DFT results

At the r2SCAN+U+rVV10 level, francium manganese chloride (Fr4MnCl6) (#83) shows a shear modulus of elasticity of 8 GPa and a Young modulus of 20 GPa.

According to r2SCAN meta-GGA, tungsten iron boride (WFeB) (#62) has a shear modulus of elasticity of 177 GPa and a Young modulus of 441 GPa.

At the DFT (PBEsol) level, lanthanum scandium cobalt carbide (LaScCo2C2) (#4) shows a shear modulus of elasticity of 35 GPa and a Young modulus of 98 GPa.

According to r2SCAN meta-GGA, InCmO3 (#161) has a shear modulus of elasticity of 54 GPa and a Young modulus of 143 GPa.

According to r2SCAN+rVV10, Al4SbAs3 (P-43m) has a shear modulus of elasticity of 41 GPa and a Young modulus of 102 GPa.

According to r2SCAN+U, FeVB2O6 (#148) has a shear modulus of elasticity of 101 GPa and a Young modulus of 259 GPa.

At the r2SCAN meta-GGA level, samarium manganese germanide (SmMn2Ge2) (#139) shows a shear modulus of elasticity of 55 GPa and a Young modulus of 136 GPa.

According to r2SCAN meta-GGA, strontium bismuth oxide (Sr4BiO7) (#4) has a shear modulus of elasticity of 41 GPa and a Young modulus of 106 GPa.

According to r2SCAN+U, VO2 (vanadium(IV) oxide) (#14) has a shear modulus of elasticity of 68 GPa and a Young modulus of 180 GPa.

According to r2SCAN+rVV10, NaSrCd2GeBi (#164) has a shear modulus of elasticity of 27 GPa and a Young modulus of 67 GPa.

At the r2SCAN meta-GGA level, Rh2VIn intermetallic (#225) shows a shear modulus of elasticity of 70 GPa and a Young modulus of 186 GPa.

At the r2SCAN meta-GGA level, beryllium vanadium nitride (BeV3N4) (#186) shows a shear modulus of elasticity of 206 GPa and a Young modulus of 505 GPa.

At the r2SCAN+U level, lithium iron vanadium oxide (LiFeV2O7) (#9) shows a shear modulus of elasticity of 31 GPa and a Young modulus of 75 GPa.

According to r2SCAN+U, CuFeSc2O5 (P63/mmc) has a shear modulus of elasticity of 55 GPa and a Young modulus of 150 GPa.

According to r2SCAN+rVV10, BiInTe2 (R-3m) has a shear modulus of elasticity of 24 GPa and a Young modulus of 60 GPa.

According to r2SCAN+rVV10, SnBi2 (R-3m) has a shear modulus of elasticity of 18 GPa and a Young modulus of 45 GPa.